Simulation summary

kesterite Cu2ZnGeS4 in I-4, Au substituting for Zn, 1 in 4 by r²SCAN => substitutional energy 2.30 eV
PtIn2 in Fm-3m, Pd substituting for In, 1 in 16 by PET-OMat-S (machine-learned potential) => substitutional energy 0.62 eV
monazite-type calcium sulfate, sulfur-site vanadium, site fraction 1/4 by r²SCAN => substitutional energy -0.75 eV
YPt<sub>3</sub>As in I4mm, platinum-site silver (AgPt) (8-fold site), site fraction 1/15 by PET-OMat-S (machine-learned potential) => substitutional energy 1.10 eV
B<sub>7</sub>P<sub>2</sub>As<sub>3</sub>Sb<sub>2</sub> in R3m, boron-site nickel (NiB) (next to 1 As and 3 P), site fraction 1/28 by MS-B86bl (remark: doubtful: it includes the strain energy of another functional's geometry) => substitutional energy 1.19 eV
Cd2InVAs4 in I-4, Ti substituting for V, 1 in 4 by r²SCAN (remark: doubtful: it includes the strain energy of another functional's geometry) => substitutional energy -0.69 eV
Pt4S3Se3Te2 in P1, Bi substituting for Te (site 1 of 2), 1 in 4 by r²SCAN+D3(BJ)+SOC (remark: doubtful: it includes the strain energy of another functional's geometry) => substitutional energy 0.27 eV
MgTi<sub>3</sub>C in Pm-3m, magnesium-site silver (AgMg), site fraction 1/7 by r²SCAN+SOC (remark: doubtful: it includes the strain energy of another functional's geometry) => substitutional energy -0.22 eV
La<sub>3</sub>Ga in P6<sub>3</sub>/mmc, gallium-site aluminum (AlGa), site fraction 1/6 by WC (remark: doubtful: it includes the strain energy of another functional's geometry) => substitutional energy 0.34 eV
CoPdGe<sub>4</sub> in R-3m, cobalt-site ruthenium (RuCo), site fraction 1/4 by PBEsol => substitutional energy 0.27 eV
LiCuGa<sub>2</sub>Se<sub>4</sub> in I-42m, gallium-site silicon (SiGa), site fraction 1/10 by r²SCAN+D4 (remark: doubtful: it includes the strain energy of another functional's geometry) => substitutional energy 2.02 eV
RbScTl2I6 in R3, Mg substituting for Tl (site 1 of 2), 1 in 6 by r²SCAN+rVV10 => substitutional energy -0.11 eV
TaRuAu in I4mm, Ga substituting for Au, 1 in 9 by MACE-MPA-0+D3(BJ) (machine-learned potential) => substitutional energy -0.74 eV
Mg2Cd2S3Te in R3m, As substituting for Te, 1 in 4 by HSE06 (remark: doubtful: it includes the strain energy of another functional's geometry) => substitutional energy 1.85 eV
Cr3Si-type V<sub>3</sub>Ge, vanadium-site indium (In<sub>V</sub>), site fraction 1/24 by r²SCAN+rVV10 => substitutional energy 1.37 eV
TaWS2Se2 in R3m, Cl substituting for Se (next to 3 W), 1 in 8 by PET-MAD-S 1.6 (machine-learned potential) (remark: doubtful: it includes the strain energy of another functional's geometry) => substitutional energy 0.49 eV
Sr<sub>4</sub>SnO<sub>6</sub> in R-3c, tin-site indium (InSn), site fraction 1/4 by r²SCAN+rVV10 (remark: doubtful: it includes the strain energy of another functional's geometry) => substitutional energy 2.50 eV
Na2ZnSn2S6 in Fdd2, In substituting for Sn, 1 in 8 by r²SCAN => substitutional energy 0.81 eV
SnSb₂Te₄ in R-3m, no. 166, substitutional Re impurity at the Sn site, substituted fraction x = 1/4 by rVV10 => substitutional energy 3.23 eV
Zr<sub>5</sub>P<sub>2</sub>S<sub>4</sub> in R-3m, phosphorus-site selenium (SeP), site fraction 1/6 by r²SCAN-L (remark: doubtful: it includes the strain energy of another functional's geometry) => substitutional energy 0.49 eV
CaY2Cu in P4/mmm, Zn substituting for Cu, 1 in 8 by r²SCAN => substitutional energy -0.28 eV
LiBa<sub>2</sub>CuP<sub>2</sub> in P-6m2, lithium-site zinc (ZnLi), site fraction 1/4 by PBEsol => substitutional energy 0.35 eV
C15 PuIr<sub>2</sub>, plutonium-site tungsten (WPu), site fraction 1/8 by SevenNet-l3i5 (machine-learned potential) => substitutional energy 1.83 eV
Ti<sub>4</sub>SnPN<sub>2</sub> in P-6m2, titanium-site niobium (NbTi) (site 2 of 2), site fraction 1/16 by HSE06 => substitutional energy 0.97 eV